First-principles data

Formula; Symmetry; Functional; Remark; Result; experiment
Sr2CuO2Se; P4/mmm; r²SCAN; -; formation energy -2.1 eV per atom; -
AlMn3Nb2; P63/mmc, hexagonal; r²SCAN; -; lead of the lowest order, collinear or not, over parallel spins 185 meV per magnetic atom; -
CsDyW2O8; C2/c; r²SCAN+rVV10; -; volume 14 Å³ per atom; -
BiRbSiS4(1 0 -2) slab; P21/c, monoclinic; r²SCAN; -; surface energy 0.2 J/m²; -
Ag3B5O9(0 1 0) slab; P212121, orthorhombic; r²SCAN; -; ionization potential 6.4 eV; -
Y16RuW7O48; P1; r²SCAN; -; volume 13 Å³ per atom; -
AlFe7; P4/mmm, tetragonal; r²SCAN; -; "density 7.29 g/cm³; energy above competing phases 9 meV/atom; cohesive energy 4.63 eV/atom; states at Fermi level 0.53 per eV per atom"; -
NbTiPmO6; P312, trigonal; HSE06; -; formation energy -3.2 eV per atom; -
PbLaO2Cl; I4mm; r²SCAN+rVV10; with spin-orbit coupling; energy above competing phases 41 meV/atom; -
CaAl2O4; P21/c; r²SCAN; -; formation energy -3.3 eV per atom; formation enthalpy = -2323 kJ/mol (monoclinic)
Ni9La2Sb; Cmmm, orthorhombic; r²SCAN; with spin-orbit coupling; energy above competing phases 71 meV/atom; -
CaMg12; I4/mmm; r²SCAN+rVV10; -; bulk modulus 37 GPa; -